Simulation summary

- orthorhombic Fe3CoB2 (space group Fmm2), (110) face, film 5.4 angstroms in thickness: DFT-r2SCAN magnetic moment per atom 1.48 μB/atom
- Co, (111) film, about 8 Å thick: DFT-PBE magnetic moment per atom 1.68 μB/atom
- tetragonal CaMnSi (space group P4/nmm), (100) face, film 5.8 angstroms in thickness: DFT-PBEsol magnetic moment per atom 0.64 μB/atom
- NbVO4 (space group F222): DFT (LDA) magnetic moment per atom 0.29 μB/atom